Calculated properties

HSE06 hybrid DFT predicts that orthorhombic In2CrSbO8 (Cmmm, orthorhombic) has a computed E_gap of 1.64 eV.